Computed values

According to DFT (r2SCAN), Li19Zr9CN17 (space group Cm, No. 8) has a net magnetization of 0.00 μB/atom.